Crystal & Space group & Case & Method & Remark & Surface energy [J/m²] \\
\hline
orthorhombic Ba$_{2}$Si(010) & Pnma, no. 62 & t$_{film}$ = 13.2 Å & WC & doubtful: it includes the strain energy of another functional's geometry & 0.66 \\